Formula	Case	Method	Remark	ETS − E(gas-phase reactant) [eV]
reaction Ru(PhEt)(chd)* → Ru(cyclo[CH2CHCHCHCHCH])(PhEt)* + H* on Ru(0001) precovered with 1.3 PhEt per nm²	1.59 nm² cell, PhEt: ethylbenzene, chd: 1,3-cyclohexadiene	r²SCAN+rVV10//rev-vdW-DF2	the same calculation in rev-vdW-DF2 missed its lab check on clean surfaces' barriers; any barrier to entering the layer is left out	-0.80
reaction Mo(C6H6)2* → Mo(cyclo[CCHCHCHCHCH])(C6H6)* + H* on Mo(110) precovered with 4.6 NH per nm²	slab area 1.75 × 10⁻¹⁴ cm² per cell	rev-vdW-DF2	this method missed its lab check on clean surfaces' barriers; any barrier to entering the layer is left out	-0.57
NH3* decomposition to NH2* and H* on the (111) face of rhodium carrying 1.9 acetylacetonate groups per square nanometer	1.57 nm² cell, acac: acetylacetonate	rev-vdW-DF2	this method missed its lab check on clean surfaces' barriers; any barrier to entering the layer is left out	0.22